First-principles data

[PET-OMat-S (machine-learned potential)] CuInSn (space group P4/nmm): polycrystalline shear modulus in the Voigt-Reuss-Hill approximation = 19.38 GPa, Young's modulus (Voigt–Reuss–Hill average) = 52.18 GPa, stiffness matrix element C11 = 82.39 GPa, stiffness matrix element C12 = 50.23 GPa, stiffness matrix element C13 = 38.54 GPa, stiffness matrix element C33 = 89.70 GPa
[SevenNet-l3i5 (machine-learned potential)] LaCu2Ag3 (space group P6/mmm): polycrystalline shear modulus in the Voigt-Reuss-Hill approximation = 26.88 GPa, Young's modulus (Voigt–Reuss–Hill average) = 72.63 GPa, stiffness matrix element C11 = 113.4 GPa, stiffness matrix element C12 = 62.77 GPa, stiffness matrix element C13 = 64.91 GPa, stiffness matrix element C33 = 119.6 GPa
[PET-OMat-S (machine-learned potential)] Zr3AuAl3Si2 (space group P-62m): polycrystalline shear modulus in the Voigt-Reuss-Hill approximation = 27.65 GPa, Young's modulus (Voigt–Reuss–Hill average) = 77.20 GPa, stiffness matrix element C11 = 146.5 GPa, stiffness matrix element C12 = 129.4 GPa, stiffness matrix element C13 = 93.84 GPa, stiffness matrix element C33 = 187.7 GPa
[DFT-PBEsol] Mg2Sc3AlO8 (space group R-3m): polycrystalline shear modulus in the Voigt-Reuss-Hill approximation = 78.65 GPa, Young's modulus (Voigt–Reuss–Hill average) = 202.5 GPa, stiffness matrix element C11 = 281.7 GPa, stiffness matrix element C12 = 109.8 GPa, stiffness matrix element C13 = 90.10 GPa
[EAM (force field)] W5Ag (space group Cmmm): polycrystalline shear modulus in the Voigt-Reuss-Hill approximation = 124.2 GPa, Young's modulus (Voigt–Reuss–Hill average) = 320.6 GPa, νH = 0.290, longitudinal acoustic velocity (polycrystalline average) = 4.930 km s⁻¹, isotropic aggregate VS = 2.681 km s⁻¹, Debye temperature derived from elastic moduli = 350.1 K
[PET-OMat-S (machine-learned potential)] MoAl2Cu (space group Pmmm): polycrystalline shear modulus in the Voigt-Reuss-Hill approximation = 48.61 GPa, Young's modulus (Voigt–Reuss–Hill average) = 130.3 GPa, νH = 0.340, longitudinal acoustic velocity (polycrystalline average) = 5.716 km s⁻¹, isotropic aggregate VS = 2.814 km s⁻¹, Debye temperature derived from elastic moduli = 386.3 K
[DFT (LDA)] Mg4GeSn (space group R-3m): polycrystalline shear modulus in the Voigt-Reuss-Hill approximation = 33.86 GPa, Young's modulus (Voigt–Reuss–Hill average) = 83.18 GPa, stiffness matrix element C11 = 92.52 GPa, stiffness matrix element C12 = 32.75 GPa, stiffness matrix element C13 = 26.56 GPa, stiffness matrix element C33 = 102.7 GPa
[PET-OMat-S (machine-learned potential)] LiCaP (space group P-6m2): polycrystalline shear modulus in the Voigt-Reuss-Hill approximation = 29.13 GPa, Young's modulus (Voigt–Reuss–Hill average) = 72.26 GPa, stiffness matrix element C11 = 108.0 GPa, stiffness matrix element C12 = 35.27 GPa, stiffness matrix element C13 = 9.41 GPa, stiffness matrix element C33 = 97.40 GPa
[MACE-MPA-0 (machine-learned potential)] SrAgAsO4 (space group Cmcm): polycrystalline shear modulus in the Voigt-Reuss-Hill approximation = 23.01 GPa, Young's modulus (Voigt–Reuss–Hill average) = 62.34 GPa, νH = 0.355, longitudinal acoustic velocity (polycrystalline average) = 4.523 km s⁻¹, isotropic aggregate VS = 2.147 km s⁻¹, Debye temperature derived from elastic moduli = 286.0 K
[PET-OMat-S (machine-learned potential)] HfTi2NbN4 (space group Pmm2): polycrystalline shear modulus in the Voigt-Reuss-Hill approximation = 133.2 GPa, Young's modulus (Voigt–Reuss–Hill average) = 342.8 GPa, νH = 0.286, longitudinal acoustic velocity (polycrystalline average) = 7.294 km s⁻¹, isotropic aggregate VS = 3.991 km s⁻¹, Debye temperature derived from elastic moduli = 605.0 K
[EAM (force field)] Mg4CuAg3Al4 (space group P2/m): polycrystalline shear modulus in the Voigt-Reuss-Hill approximation = 27.70 GPa, Young's modulus (Voigt–Reuss–Hill average) = 74.62 GPa, Γ-point frequency of the computational cell's topmost phonon branch = 352.3 cm-1, mixing energy relative to MgCuAl and MgAgAl in the Imma structure = -0.726 meV/atom, νH = 0.347, longitudinal acoustic velocity (polycrystalline average) = 5.139 km s⁻¹
[MACE-MPA-0 (machine-learned potential)] KSrMg4 (space group F-43m): polycrystalline shear modulus in the Voigt-Reuss-Hill approximation = 12.16 GPa, Young's modulus (Voigt–Reuss–Hill average) = 30.51 GPa, stiffness matrix element C11 = 36.20 GPa, stiffness matrix element C12 = 13.04 GPa, stiffness matrix element C44 = 12.56 GPa, νH = 0.255
[PET-OMAD-S (machine-learned potential)] TiAuZnGa (space group Pmmm): polycrystalline shear modulus in the Voigt-Reuss-Hill approximation = 46.67 GPa, Young's modulus (Voigt–Reuss–Hill average) = 124.3 GPa, νH = 0.332, longitudinal acoustic velocity (polycrystalline average) = 4.248 km s⁻¹, isotropic aggregate VS = 2.132 km s⁻¹, Debye temperature derived from elastic moduli = 286.4 K
[DFT-PBEsol] LiAg2BiCl6 (space group R3): polycrystalline shear modulus in the Voigt-Reuss-Hill approximation = 7.12 GPa, Young's modulus (Voigt–Reuss–Hill average) = 19.94 GPa, stiffness matrix element C11 = 45.83 GPa, stiffness matrix element C12 = 30.45 GPa, stiffness matrix element C13 = 27.43 GPa
[PET-MAD-S 1.6 (machine-learned potential)] HfZr4Ga (space group P4/mmm): polycrystalline shear modulus in the Voigt-Reuss-Hill approximation = 19.70 GPa, Young's modulus (Voigt–Reuss–Hill average) = 54.79 GPa, stiffness matrix element C11 = 130.3 GPa, stiffness matrix element C12 = 37.09 GPa, stiffness matrix element C13 = 77.71 GPa, stiffness matrix element C33 = 109.9 GPa
[DFT-PBEsol] Cd3Sn3S2Se4 (space group P-3m1): polycrystalline shear modulus in the Voigt-Reuss-Hill approximation = 27.27 GPa, Young's modulus (Voigt–Reuss–Hill average) = 71.90 GPa, stiffness matrix element C11 = 97.81 GPa, stiffness matrix element C12 = 46.40 GPa, stiffness matrix element C13 = 52.37 GPa, stiffness matrix element C33 = 96.18 GPa
[PET-OMAD-S (machine-learned potential)] Ba3SSe2 (space group P-3m1): polycrystalline shear modulus in the Voigt-Reuss-Hill approximation = 21.58 GPa, Young's modulus (Voigt–Reuss–Hill average) = 54.84 GPa, stiffness matrix element C11 = 66.85 GPa, stiffness matrix element C12 = 22.34 GPa, stiffness matrix element C13 = 30.44 GPa, stiffness matrix element C33 = 59.12 GPa
[EAM (force field)] Ti3Ni2Ag3 (space group P-62m): polycrystalline shear modulus in the Voigt-Reuss-Hill approximation = 37.63 GPa, Young's modulus (Voigt–Reuss–Hill average) = 101.6 GPa, stiffness matrix element C11 = 157.0 GPa, stiffness matrix element C12 = 89.70 GPa, stiffness matrix element C13 = 89.07 GPa, stiffness matrix element C33 = 162.4 GPa
[MACE-MPA-0 (machine-learned potential)] Zr4Te3S (space group Pm): polycrystalline shear modulus in the Voigt-Reuss-Hill approximation = 43.39 GPa, Young's modulus (Voigt–Reuss–Hill average) = 112.8 GPa, Γ-point frequency of the computational cell's topmost phonon branch = 248.4 cm-1, νH = 0.300, longitudinal acoustic velocity (polycrystalline average) = 4.659 km s⁻¹, isotropic aggregate VS = 2.491 km s⁻¹
[SevenNet-0 (machine-learned potential)] TiMo2 (space group Cmcm): polycrystalline shear modulus in the Voigt-Reuss-Hill approximation = 35.11 GPa, Young's modulus (Voigt–Reuss–Hill average) = 99.43 GPa, νH = 0.416, longitudinal acoustic velocity (polycrystalline average) = 5.405 km s⁻¹, isotropic aggregate VS = 2.050 km s⁻¹, Debye temperature derived from elastic moduli = 275.4 K
[PET-OMat-S (machine-learned potential)] CaNiAsN (space group P4/nmm): polycrystalline shear modulus in the Voigt-Reuss-Hill approximation = 44.12 GPa, Young's modulus (Voigt–Reuss–Hill average) = 116.3 GPa, stiffness matrix element C11 = 148.5 GPa, stiffness matrix element C12 = 66.45 GPa, stiffness matrix element C13 = 85.18 GPa, stiffness matrix element C33 = 213.7 GPa
[PET-OMat-S (machine-learned potential)] Mg6AlGa (space group P4/mmm): polycrystalline shear modulus in the Voigt-Reuss-Hill approximation = 18.38 GPa, Young's modulus (Voigt–Reuss–Hill average) = 46.75 GPa, stiffness matrix element C11 = 52.28 GPa, stiffness matrix element C12 = 26.20 GPa, stiffness matrix element C13 = 24.29 GPa, stiffness matrix element C33 = 53.51 GPa
[rVV10] Bi2STeSe (space group P2/m): polycrystalline shear modulus in the Voigt-Reuss-Hill approximation = 19.95 GPa, Young's modulus (Voigt–Reuss–Hill average) = 50.44 GPa, νH = 0.264
[PET-OMat-S (machine-learned potential)] Ti2V2CN3 (space group Imm2): polycrystalline shear modulus in the Voigt-Reuss-Hill approximation = 166.4 GPa, Young's modulus (Voigt–Reuss–Hill average) = 415.5 GPa, νH = 0.248, longitudinal acoustic velocity (polycrystalline average) = 9.424 km s⁻¹, isotropic aggregate VS = 5.452 km s⁻¹, Debye temperature derived from elastic moduli = 855.8 K